SOGGA11 run on Ru-Zn-Sn compound Ru₃ZnSn₂ (P4/mmm), at 9 gigapascals finished: density of states within about 0.2 eV of the Fermi level = 0.721 states/eV per atom
DFT-r2SCAN run on La4AsPTe2 (Pmm2) finished: density of states within about 0.2 eV of the Fermi level = 0.363 states/eV per atom
SG4 run on LaAg2Sn2 (I4/mmm) finished: density of states within about 0.2 eV of the Fermi level = 0.261 states/eV per atom
DFT-PBEsol run on Ag-Cu-Au-Sn compound AgCuAu₃Sn₃ (P3m1) finished: density of states within about 0.2 eV of the Fermi level = 0.386 states/eV per atom
DFT-r2SCAN run on La-Ni-Ga compound La₃Ni₄Ga₂ (C2/m), +1.6% isotropic strain within the (100) plane finished: density of states within about 0.2 eV of the Fermi level = 0.738 states/eV per atom, energy relative to the unstrained cell = 2.539 meV/atom, mean in-plane stress, positive in tension = 1.492 GPa
r²SCAN-L run on Zr4InCdC2 (P-6m2) finished: density of states within about 0.2 eV of the Fermi level = 0.551 states/eV per atom
r²SCAN+rVV10 run on chromium nitride Cr₂N (I4₁/amd) finished: density of states within about 0.2 eV of the Fermi level = 0.968 states/eV per atom, energy relative to the P-31m structure = 64.77 meV/atom
WC run on Lu-Zn compound LuZn₂ (P6/mmm) finished: density of states within about 0.2 eV of the Fermi level = 0.580 states/eV per atom, mean Fermi velocity = 5.989 10⁵ m/s
HSE12 run on MnFeCo₃PtNi₂ (P2/m), +3.6% isotropic strain within the (001) plane finished: density of states within about 0.2 eV of the Fermi level = 0.211 states/eV per atom, spin polarisation near the Fermi level = -27.14 %, largest spin moment on one atom = 4.050 μB
DFT-r2SCAN run on Hf₃NbCN₂ (Imm2), +1% axial strain along [001] at fixed cross-section finished: density of states within about 0.2 eV of the Fermi level = 0.395 states/eV per atom, energy relative to the unstrained cell = 1.664 meV/atom, uniaxial stress, positive in tension = 4.284 GPa
DFT-r2SCAN run on Fe-Co-Pd-Ni compound Fe₂CoPd₃Ni₂ (R3m) finished: density of states within about 0.2 eV of the Fermi level = 0.926 states/eV per atom, spin polarisation near the Fermi level = -66.62 %, largest spin moment on one atom = 3.142 μB
DFT-HSE06 run on Ti-Rh-Cu compound TiRhCu₂ (I4/mmm), +3% [100] uniaxial strain finished: density of states within about 0.2 eV of the Fermi level = 0.299 states/eV per atom, mean Fermi velocity = 5.623 10⁵ m/s
DFT-HSE06 run on niobium tin platinum telluride NbSnPtTe₆ (R3), +2% biaxial strain in (0001), no Poisson relaxation finished: density of states within about 0.2 eV of the Fermi level = 0.365 states/eV per atom
vdW-DF-cx run on Sr2FePbO6 (I4/m) (remark: not the ground state) finished: density of states within about 0.2 eV of the Fermi level = 0.255 states/eV per atom, spin polarisation near the Fermi level = -46.09 %, largest spin moment on one atom = 2.513 μB
DFT-r2SCAN run on Y₂CoMnCSi₂ (Cm), -3% [001] uniaxial strain finished: density of states within about 0.2 eV of the Fermi level = 0.374 states/eV per atom, energy relative to the unstrained cell = 8.598 meV/atom, uniaxial stress, positive in tension = -6.115 GPa
DFT-PBEsol run on zirconium vanadium nickel germanide Zr₂VNiGe₂ (P-4m2) finished: density of states within about 0.2 eV of the Fermi level = 0.833 states/eV per atom, spin polarisation near the Fermi level = 10.86 %, largest spin moment on one atom = 0.619 μB, magnetocrystalline anisotropy (positive for an easy axis) = -0.001 meV/atom, magnetocrystalline anisotropy per volume (positive for an easy axis) = -0.013 MJ/m³, orbital moment of the most magnetic element = -0.011 μB
DFT (LDA) run on Ta2W3Ti2 (R-3m), on the lattice of Ta2W3Mo2 finished: density of states within about 0.2 eV of the Fermi level = 1.208 states/eV per atom
AM05 run on Sc-Pt-Au compound Sc₅PtAu₄ (P4/mmm) finished: density of states within about 0.2 eV of the Fermi level = 0.778 states/eV per atom
DFT-PBEsol run on Pd6Se (R-3m), on the lattice of Pd6Te finished: density of states within about 0.2 eV of the Fermi level = 0.809 states/eV per atom
DFT (LDA) run on D03 Mn₃Si finished: density of states within about 0.2 eV of the Fermi level = 1.223 states/eV per atom, mean Fermi velocity = 1.719 10⁵ m/s, spin polarisation near the Fermi level = 47.89 %, largest spin moment on one atom = 1.678 μB; vs expt.: ordered moment = 0.2 μB (Heusler type, for Mn, Mn II site, approximate)
DFT-r2SCAN run on gold indium antimonide Au₂In₂Sb (P-3m1) (remark: doubtful) finished: density of states within about 0.2 eV of the Fermi level = 0.359 states/eV per atom
DFT-HSE06 run on W-Pt-Ni compound W₂Pt₄Ni₃ (C2/m), +2.4% [100] uniaxial strain finished: density of states within about 0.2 eV of the Fermi level = 0.349 states/eV per atom
DFT-HSE06 run on Cr-Co-Sn compound CrCo₂Sn (Fm-3m) finished: density of states within about 0.2 eV of the Fermi level = 0.501 states/eV per atom, spin polarisation near the Fermi level = -35.44 %, largest spin moment on one atom = 2.789 μB
DFT-HSE06 run on rock-salt YS (Fm-3m) finished: density of states within about 0.2 eV of the Fermi level = 0.379 states/eV per atom, mean Fermi velocity = 10.46 10⁵ m/s
AM05 run on hafnium palladium nickel germanide HfPd₂NiGe₂ (P-4m2) finished: density of states within about 0.2 eV of the Fermi level = 0.680 states/eV per atom
DFT-r2SCAN run on anti-CdI2-type Ti₂O, +2.25% shear, axes [0001] and [1-100] finished: density of states within about 0.2 eV of the Fermi level = 0.325 states/eV per atom, mean Fermi velocity = 4.221 10⁵ m/s, energy relative to the unstrained cell = 2.222 meV/atom, shear stress = 2.608 GPa
r²SCAN+SOC run on Ta₄InC₂As (P-6m2) finished: density of states within about 0.2 eV of the Fermi level = 0.361 states/eV per atom
MS1 run on NiAs-type ScTe (P63/mmc), -1.6% uniaxial strain along [11-20] finished: density of states within about 0.2 eV of the Fermi level = 0.731 states/eV per atom, mean Fermi velocity = 3.336 10⁵ m/s, energy relative to the unstrained cell = 0.976 meV/atom, uniaxial stress, positive in tension = -0.982 GPa
r²SCAN+rVV10 run on Pd2Se3 (R-3m), at 3 GPa finished: density of states within about 0.2 eV of the Fermi level = 0.505 states/eV per atom
rSCAN run on Ti₃Co₃Si₂Ge (P-6) finished: density of states within about 0.2 eV of the Fermi level = 0.692 states/eV per atom
DFT-PBEsol run on Au2Pb (Fm-3m) finished: density of states within about 0.2 eV of the Fermi level = 0.407 states/eV per atom, mean Fermi velocity = 9.911 10⁵ m/s
DFT-r2SCAN run on V7Ni (I4/mmm) finished: density of states within about 0.2 eV of the Fermi level = 0.925 states/eV per atom